Calculations on the reaction Ru(tmm)(CO)3 → Ru(tmm)(CO)2* + CO (Ru(tmm)(CO)3 = tricarbonyl(trimethylenemethane)ruthenium) at a full inhibitor layer of bis(dimethylamino)dimethylsilane (bound by SiMe2(NMe2)2 + H* → SiC4H12N* + C2H7N; 1.7 per nm²), less one molecule per cell, on OH-terminated amorphous HfO2 (6.7 OH nm⁻²) (slab cell with a surface area of 1.19 nm²) with r2SCAN+rVV10 (remark: not checked against measurements; a spectator ligand has slipped on or left its metal; one patch of a glass that a learned potential made) yield an E_TS relative to the separated reactants of 0.81 eV, a transition-state energy relative to the adsorbed state of 1.73 eV and a transition-state energy difference between the inhibited and uninhibited surfaces (inhibited − uninhibited, each at its best site) of 0.10 eV.
Calculations on CH3CH(a) → CH3C(a) + H(a) on Al3Sc(111)-Al/Sc with RPBE//rev-vdW-DF2 (remark: not checked against measurements) yield an energy change of the surface reaction, each species adsorbed on its own of 0.62 eV.
With ωB97M-V//r2SCAN+rVV10, we obtain for HCOOH adsorbed on hydroxylated wurtzite ZnO(10-10), with 3.0 terminal OH, 3.0 bridging OH and 3.0 H2O per nm² (coverage 0.75 per nm², reacted: split into CHO2 (on Zn) and H (on O), 1 O-H bond opened) (remark: not checked against measurements; other products may be lower) an energy of reactive adsorption from the gas phase, negative for exothermic adsorption of -1.08 eV.
With transition-state theory on r2SCAN+rVV10, we obtain for the reaction O-H* + Al(OiPr)3 → O-Al(OiPr)2* + iPrOH (first ligand exchange) on α-Al2O3(0001), hydroxylated, 15.3 bridging OH groups/nm² (lateral cell area of 1.37 nm²) (remark: this method missed its lab check on barriers; the products lie above the transition state) a common logarithm of the rate constant in s⁻¹ for the adsorbed reactant to cross the barrier at 100 °C of 9.3, a common logarithm of the rate constant in s⁻¹ for the adsorbed reactant to cross the barrier at 200 °C of 10.0, a common logarithm of the rate constant in s⁻¹ for the adsorbed reactant to cross the barrier at 300 °C of 10.5 and a common logarithm of the rate constant in s⁻¹ for the adsorbed reactant to cross the barrier at 400 °C of 10.9.
With optB88-vdW//r2SCAN+rVV10, we obtain for the reaction [C6H15O3Si]* + Ru(tmm)(CO)3 → [C6H15O3Si]Ru(tmm)(CO)2* + CO (Ru(tmm)(CO)3 = tricarbonyl(trimethylenemethane)ruthenium) at a full inhibitor layer of trimethoxy(propyl)silane (bound by Si(nPr)(OMe)3 → SiC6H15O3* + ½ H2; 1.8 per nm²) on bare Pt(111) (1.67 nm² cell) (remark: not checked against measurements; an unconfirmed saddle) an E_TS relative to the separated reactants of 1.07 eV and a transition-state energy relative to the adsorbed state of 1.78 eV.
With vdW-DF2, we obtain for the CH3F adsorption complex on clean Mo(110) (adsorbed without dissociation, 0.89/nm²) (remark: the same calculation in r2SCAN+rVV10 missed its lab check) an adsorption energy (negative if bound) of -0.31 eV.
Calculations on a C atom (in CH3; bonded to 3 H, and to 3 Cu of the surface; one of 2 alike) of reacted InMe3 (split into CH3In (on Cu) and 2 × CH3 (on Cu)) on bare Cu(111) (coverage 1.14 per nm²) with r2SCAN on r2SCAN+rVV10 geometries (remark: other products may be lower) yield a Bader atomic charge q(C) in the electronic ground state of -0.41 e, a net Bader charge of the core-ionized carbon atom, core-hole charge included of -1.20 e and an increase in the adsorbate's Bader electron population with the core hole (an overestimate of the charge transfer) of 0.67.
With HSE06-D3(BJ)//r2SCAN+rVV10, we obtain for tricarbonyl(trimethylenemethane)ruthenium adsorbed on a full inhibitor layer of aniline (bound by aniline → C6H6N* + H*; 1.4 per nm²) on dehydrated a-SiO2 (1.4 free OH nm⁻², strained and exposed Si) (slab cell with a surface area of 1.45 nm²) (remark: not checked against measurements; one patch of a glass that a learned potential made; the slab has a lower form) an energy of molecular adsorption, with negative values meaning bound of -0.74 eV.
With optB88-vdW//rev-vdW-DF2, we obtain for cyclo[CH(SiCl3)CHCHCHCH]* on Si-terminated IrSi(011) (lattice axes b < a < c) (remark: the same calculation in rev-vdW-DF2 missed its lab check on binding energies) an adsorption Gibbs free energy ΔG_ads(T, p) at T = 200 °C and p = 10 Pa, harmonic approximation of -0.19 eV, an adsorption Gibbs free energy ΔG_ads(T, p) at T = 300 °C and p = 10 Pa, harmonic approximation of 0.12 eV and an adsorption Gibbs free energy ΔG_ads(T, p) at T = 400 °C and p = 10 Pa, harmonic approximation of 0.43 eV.
Calculations on Ta(NH2)Cl5* → Ta(HCl)(NH)Cl4* on the N-terminated ε-TaN(10-11) surface with r2SCAN+rVV10//rev-vdW-DF2 (remark: this method puts whole depositions too far uphill) yield an energy change of the surface reaction, each species adsorbed on its own of 0.53 eV.
Calculations on the reaction HfCp(NMe2)3 → Hf(C5H5)(NMe2)2* + NMe2* (HfCp(NMe2)3 = (cyclopentadienyl)tris(dimethylamido)hafnium) at a full inhibitor layer of 1,2,4-triazole (bound by triazole → C2H3N3*; 3.8 per nm²) on bare Ru(0001) (1.57 nm² cell) with r2SCAN+rVV10 (remark: not checked against measurements; a structure isn't fully relaxed; from a constrained structure, not a true saddle; the inhibitors move aside, over an unknown barrier) yield an E_TS relative to the separated reactants of 1.80 eV, a transition-state energy relative to the adsorbed state of 2.78 eV and a transition-state energy difference between the inhibited and uninhibited surfaces (inhibited − uninhibited, each at its best site) of 4.29 eV.
Calculations on the aqueous cleavage of the Ge-Si bond of Ge(SiH3)F2-SiH3 (a cluster model of SiGe) by HF2⁻ (3 further explicit waters, etchant at 1 mol/L, associative path) with ωB97M-V/SMD//B3LYP-D4 (remark: this method missed its lab check; in ωB97M-V/SMD it lies below a neighboring minimum, so is no barrier from that side) yield a Gibbs energy at 25 °C of transition state 5 (2 hydrogen transfers) with respect to the infinitely separated reactants of 124.7 kJ mol⁻¹.